r2SCAN-D4//rev-vdW-DF2 run on solid Al2(tmeda)(Me)6, molecular crystal, space group P21/c, 2 formula units per primitive cell (remark: the same calculation in rev-vdW-DF2 missed its lab check on differences between like compounds) finished: energy of sublimation in the static-lattice approximation = 127.1 kJ/mol, ΔH_sub(298 K) = 121.4 kJ/mol, D4 dispersion correction to the static sublimation energy = 66.8 kJ/mol
rev-vdW-DF2 run on solid Ru(C8H10O)(acac)2 (C8H10O has SMILES C1=CC2CC=CC(C1)O2), molecular crystal, space group P-1, 2 formula units per primitive cell (remark: this method missed its lab check on differences between like compounds; this functional's sublimation energies depend on the pseudopotentials) finished: energy of sublimation in the static-lattice approximation = 144.9 kJ/mol, enthalpy of sublimation at 298 K, estimated as the static sublimation energy minus 2RT = 140.0 kJ/mol, energy cost of breaking up the lattice into free molecules without geometry relaxation = 151.3 kJ/mol, intramolecular energy change on going from the crystal conformation to the relaxed gas-phase conformation = -6.4 kJ/mol
r2SCAN+rVV10//rev-vdW-DF2 run on solid W(C4H6)(CO)4 (C4H6 has SMILES C=CC=C), molecular crystal, space group P-1, 2 formula units per primitive cell, hypothetical packing copied from the Cr analogue (remark: the same calculation in rev-vdW-DF2 missed its lab check on differences between like compounds) finished: energy of sublimation in the static-lattice approximation = 96.0 kJ/mol, ΔH_sub(298 K) = 90.5 kJ/mol
PBE0-D4//rev-vdW-DF2 run on solid Ga(C9H11F6N2O)(Me)2 (C9H11F6N2O has SMILES CN(C)CCN=C(C=C([O-])C(F)(F)F)C(F)(F)F), molecular crystal, space group P21/c, 4 formula units per primitive cell, hypothetical packing copied from the In analogue, an ordered model of a disordered crystal (remark: the same calculation in rev-vdW-DF2 missed its lab check on differences between like compounds) finished: energy of sublimation in the static-lattice approximation = 93.0 kJ/mol, ΔH_sub(298 K) = 86.8 kJ/mol, D4 dispersion correction to the static sublimation energy = 94.9 kJ/mol